Calculated properties

With r2SCAN+rVV10, we obtain for IrAgTl2Cl6 (Fm-3m) a mean electron mass of 0.41 m_e.
With r2SCAN+U, we obtain for Fe2OF3 (Imma) a mean electron mass of 4.60 m_e.
Calculations on TmCeLi2Se4 (P2/m) with r2SCAN yield a mean electron mass of 0.63 m_e.
With r2SCAN+rVV10, we obtain for C9H13N3O5 (P21) a mean electron mass of 15.00 m_e.
With r2SCAN+rVV10, we obtain for C11H12ClN3S2 (P-1) a mean electron mass of 5.20 m_e.
Calculations on BaCdS2 (Pnma) with r2SCAN+rVV10 yield a mean electron mass of 0.35 m_e.
With r2SCAN, we obtain for RhPrBa3O6 (R-3c) a mean electron mass of 2.00 m_e.
With r2SCAN+rVV10, we obtain for RbLi2As (Pmmn) a mean electron mass of 0.27 m_e.
With r2SCAN, we obtain for PbCrPa2O8 (Cmmm) a mean electron mass of 1.20 m_e.
With r2SCAN+rVV10, we obtain for NpMnTlSe3 (P2_1/m) a mean electron mass of 3.40 m_e.
Calculations on PaNa2Se3 (C2/m) with r2SCAN+rVV10 yield a mean electron mass of 9.80 m_e.
With r2SCAN, we obtain for TcLaNa2N4 (Pmn2_1) a mean electron mass of 2.30 m_e.
With r2SCAN+rVV10, we obtain for MgCa2Cs3Cl9 (P-3m1) a mean electron mass of 0.92 m_e.
Calculations on SnNa6O5 (I4mm) with r2SCAN yield a mean electron mass of 0.37 m_e.
Calculations on GaAlP2 (P-4m2) with r2SCAN yield a mean electron mass of 0.52 m_e.
With r2SCAN+rVV10, we obtain for C5H12BaCl2O11P2 (C2/m) a mean electron mass of 4.30 m_e.
With r2SCAN+rVV10, we obtain for BaSeS2 (P-421m) a mean electron mass of 0.76 m_e.
With r2SCAN, we obtain for BiTm2Na3S6 (C2/m) a mean electron mass of 0.75 m_e.
With r2SCAN, we obtain for Ga4MnZnS8 (P-4) a mean electron mass of 0.70 m_e.
Calculations on L21 TiFe2Ge with r2SCAN yield a mean electron mass of 2.10 m_e.
With r2SCAN+rVV10, we obtain for CsCrUS4 (P-1) a mean electron mass of 4.30 m_e.
With r2SCAN, we obtain for RbF4 (P1) a mean electron mass of 2.80 m_e.
Calculations on ZrTiNi2Sn2 (Pm) with r2SCAN yield a mean electron mass of 0.73 m_e.
With r2SCAN+rVV10, we obtain for SrPdTe (I41md) a mean electron mass of 0.97 m_e.